First-principles data

a-InGaZnO<sub>4</sub> at a low density of 4.75 g/cm³, O atom (bonded to 2 In and 1 Zn; 2.95 Å from the defect) at interstitial H (charge +1; as a hydroxyl; nearest metals Ga at 2.4 Å, Zn at 2.6 Å, Ga at 3.2 Å, In at 3.2 Å and Ga at 3.4 Å); HSE06 on r2SCAN geometries (remark: such values missed their lab check; a learned potential made the glass; includes a lasting rearrangement of the glass); ¹⁷O quadrupolar coupling constant C_Q: 4.55 MHz